DFT results

[r²SCAN on HSE06 geometries] ferroelectric orthorhombic hafnium(IV) oxide, complex of substitutional yttrium on the hafnium site and substitutional fluorine on the oxygen site (YHf–FO), charge +1, spin 1/2, on the O site with 3 Hf at a mean 2.10 Å, about C1 symmetry, nucleus: F with 2 Hf at 2.18 to 2.23 Å, 1 Y at 2.20 Å and 1 O at 2.40 Å, part of the defect, 3.16 Å from the atom with the most spin (remark: the electron may be partly the host's own; in a test radical the isotropic part was over 25% off the all-electron value): a_iso(¹⁹F) = -0.37 MHz, axial component b of the fluorine-19 hyperfine interaction (A∥ = a_iso + 2b) = 1.32 MHz